Q: What does HSE give for K2Hg2F7 in Cmmm?
A: The maximum magnitude of the atomic-sphere moment μ(F) is 0.30 μ_B and the maximum magnitude of the atomic-sphere moment μ(Hg) is 0.16 μ_B.

Task: estimate the r2SCAN+rVV10 result for GaCdSbS in R3m, rhombohedral.
Answer: single-axis rms displacement u_rms (Cd, 0 K) 0.046 angstrom, single-axis rms displacement u_rms (Ga, 0 K) 0.045 angstrom, single-axis rms displacement u_rms (Sb, 0 K) 0.040 angstrom and single-axis rms displacement u_rms (S, 0 K) 0.053 angstrom

Q: What does r2SCAN + SOC give for n-type conduction in Li₂B₂Se₅ in C2/c, monoclinic?
A: The absolute Seebeck coefficient S(T = 300 K) at doping level N = 1e+21 cm⁻³ is -35 uV/K.

Task: estimate the r2SCAN + SOC result for CrCo2Pt9 in P4/mmm.
Answer: anisotropy constant K -0.33 MJ/m³ and magnetic anisotropy energy (MAE) -0.12 meV per magnetic atom

Task: estimate the r²SCAN result for CoLa₄Ge in C2/c, monoclinic.
Answer: modulus of the germanium nuclear quadrupole coupling e²Qq/h 31.3 MHz and highest Ge NQR frequency 5.16 MHz

Q: What does r2SCAN + SOC give for Mn₃PSe₈ in R3̄m, rhombohedral?
A: The anisotropy constant K is -0.42 MJ/m³ and the magnetic anisotropy energy (MAE) is -0.23 meV per magnetic atom.

Q: What does r2SCAN+rVV10 with HSE06 band edges give for P on the S site in KRbS in Pnma, orthorhombic?
A: The number of unpaired electrons (q = +1) is 2.

Q: What does GW (G₀W₀@r2SCAN) give for Hg₂CuBS₄ in I4̄, tetragonal?
A: The computed bandgap is 1.10 eV.